According to hybrid DFT (HSE06), a Si antisite on the Mg site (SiMg) in magnesium metasilicate (space group #61) (Wyckoff position 8c at (0.14, 0.12, 0.15)) (remark: further charges may be stable) has a transition level ε(+2/0) measured from the VBM of 4.85 eV and a transition level ε(+2/0) measured down from the CBM of 1.91 eV.